Within BEEF-vdW, tetragonal magnesium copper phosphide MgCuP (P4/nmm) is found to have a V/N of 15.4 Å3/atom. Within SevenNet-0 (machine-learned potential), rhombohedral lead zirconium nitride PbZrN2 (R-3m) is found to have a formation energy of -0.57 eV/atom. Within LDA, monoclinic SnPt2STe4Se (Cm) (+4.5% shear strain between [001] and [010]) is found to have a calculated energy band gap of 0.00 eV. Within RS-DDH, rhombohedral CO2 (R-3c) is found to have a calculated minimum direct band gap of 11.77 eV. Within PBEsol+D3(BJ), triclinic C24H12Cl4N4O2S8 (P-1) is found to have a D(E) averaged from about 0.4 eV below to about 0.4 eV above EF of 0.079 states/eV per atom. Within r²SCAN, orthorhombic Hf-Ti-Al compound Hf4TiAl3 (Fmmm) (+3% biaxial strain in the (001) plane) is found to have an a of 6.341 Å, a length of lattice vector b of 8.167 Å, a c of 12.00 Å, a theoretical density of 9.009 g/cm3, an average nearest-neighbor distance of 2.969 Å and a shortest bond length from Ti to its first coordination sphere of 2.959 Å. Within LAK, trigonal Ta2WSi3C6 (P3m1) is found to have a formation energy of 0.00 eV/atom. Within HSE06+D3, monoclinic TiSeS4 (P2/m) is found to have a shortest bond length from Se to its first coordination sphere of 2.448 Å and a longest Se–X distance (X = first-shell neighbor) of 2.457 Å. Within PBEsol, monoclinic ordered MgSi0.5Ge0.5PAs (C2) (C2 order with 50% unlike pairs) is found to have a relative energy taking the C2 atomic ordering with 67% unlike-species pairs as zero of 1.080 meV per atom. Within MACE-MPA-0 (machine-learned potential), monoclinic Ge2Bi2S5 (Cm) is found to have a formation energy of -0.27 eV/atom. Within HSE06, tetragonal magnesium copper indium sulfide Mg2CuInS4 (I-42m) is found to have a calculated minimum direct band gap of 2.493 eV and a hole conductivity effective mass (directional harmonic mean) of 0.712 m_0. Within r²SCAN, tetragonal vanadium germanide VGe2 (I4/mmm) (remark: doubtful: two programs disagree under PBEsol) is found to have an extinction coefficient κ (λ = 589 nm) of 2.697.